Q: What does LDA give for Sr2MoCrO6 (#123) ((001) in-plane biaxial strain of +2%) (remark: not the ground state)?
A: The cell parameter a is 3.946 Å, the c-axis length is 7.541 Å, the mass per unit volume is 5.927 g/cm3, the ⟨dNN⟩ is 2.065 Å, the shortest bond length from Mo to its first coordination sphere is 1.900 Å and the maximum first-shell bond length around molybdenum is 1.973 Å.

Q: What does PBE give for 2H-SiC (P63mc)?
A: The cell parameter a is 3.090 Å, the c-axis length is 5.071 Å, the mass per unit volume is 3.176 g/cm3, the ⟨dNN⟩ is 1.892 Å, the shortest bond length from C to its first coordination sphere is 1.892 Å and the maximum first-shell bond length around carbon is 1.906 Å.
Measurements on SiC (P63mc) find a = 3.076, c = 5.058 Å (2H) and a density of 3.2 g/cm³ (2H wurtzite, single crystal, X-ray density, X-ray diffraction).

Task: estimate the PBEsol result for BaSrRuO4 (I4mm).
Answer: cell parameter a 3.891 Å, c-axis length 13.10 Å, mass per unit volume 6.533 g/cm3, ⟨dNN⟩ 2.158 Å, shortest bond length from Ru to its first coordination sphere 1.946 Å and maximum first-shell bond length around ruthenium 2.107 Å

Q: What does PBE give for WO3 (#63) ((010) in-plane biaxial strain of +0.8%)?
A: The cell parameter a is 5.557 Å, the length of lattice vector b is 5.494 Å, the c-axis length is 7.598 Å, the mass per unit volume is 6.638 g/cm3, the ⟨dNN⟩ is 1.829 Å and the shortest bond length from O to its first coordination sphere is 1.798 Å.
In the lab, unstrained WO3 (P21/c) shows a density of 7.16 g/cm³.